Computed values

We ran AM05 on the point defect Sc_Zr in tetragonal zirconium silver sulfide Zr2AgS4 [I4_1/amd, no. 141] (1 in 8) and found that its D(E) averaged from about 0.4 eV below to about 0.4 eV above EF is 0.346 states/eV per atom. When orthorhombic intermetallic Fe3Al [Immm, no. 71] is calculated with DFT-PBEsol, the D(E) averaged from about 0.4 eV below to about 0.4 eV above EF is 1.044 states/eV per atom, the degree of spin polarisation around EF is -18.71 %, the G_Hill is 86.21 GPa, the polycrystalline Young's modulus (Hill) is 224.2 GPa, the largest on-site spin moment is 2.353 μB and the Voigt-Reuss-Hill Poisson ratio ν_VRH is 0.300. Measurements on Fe3Al (D03, Fm-3m) find a Young's modulus of 141 GPa (298 K). Measurements on Fe3Al (Fm-3m) find an ordered moment of 2.14 μB (for Fe, Fe I site). We ran DFT-PBEsol on the point defect Al_Hg in rhombohedral Hg2NiTeO6 [R-3, no. 148] (1 in 8) (remark: not the ground state; doubtful: the moment doesn't fit the electron count, so bands are partly filled on this k-mesh) and found that its D(E) averaged from about 0.4 eV below to about 0.4 eV above EF is 0.132 states/eV per atom, its degree of spin polarisation around EF is -85.10 %, its total spin magnetic moment of the cell is 7.486 μB and its largest on-site spin moment is 1.492 μB. When trigonal intermetallic Sc3AgIn2 [P-3m1, no. 164] is calculated with hybrid DFT (HSE06), the D(E) averaged from about 0.4 eV below to about 0.4 eV above EF is 0.526 states/eV per atom. We ran hybrid DFT (HSE06) on Au substituting for Zn (site 2 of 3) in CaSc2Zn9 [C2/m] (1 in 27) and found that its D(E) averaged from about 0.4 eV below to about 0.4 eV above EF is 0.437 states/eV per atom. We ran r²SCAN+SOC on the point defect In_Au^{0} in rhombohedral intermetallic Au2Cu3InSn6 [R-3, no. 148] (24-atom cell) and found that its D(E) averaged from about 0.4 eV below to about 0.4 eV above EF is 0.372 states/eV per atom. We ran DFT (r2SCAN) on the point defect Te_Sb in rhombohedral ordered ScAs0.5Sb0.5 [R-3m, no. 166] (1 in 7) and found that its D(E) averaged from about 0.4 eV below to about 0.4 eV above EF is 0.191 states/eV per atom. When a neutral In vacancy in SrInBi2 [P4/mmm] (32-atom cell) is calculated with DFT-PBEsol, the D(E) averaged from about 0.4 eV below to about 0.4 eV above EF is 0.474 states/eV per atom. We ran DFT-PBEsol on Ti8PdNi3 [P4/mmm] and found that its D(E) averaged from about 0.4 eV below to about 0.4 eV above EF is 0.847 states/eV per atom. We ran DFT-PBEsol on InGaSb2 [C222] and found that its D(E) averaged from about 0.4 eV below to about 0.4 eV above EF is 0.425 states/eV per atom. We ran OFR2 on YMnCo4 [F-43m] and found that its D(E) averaged from about 0.4 eV below to about 0.4 eV above EF is 0.932 states/eV per atom, its degree of spin polarisation around EF is -68.04 % and its largest on-site spin moment is 3.802 μB. When Pb substituting for Si in ScAl2Si [I-4m2] (20% Pb) is calculated with hybrid DFT (HSE06), the D(E) averaged from about 0.4 eV below to about 0.4 eV above EF is 0.308 states/eV per atom.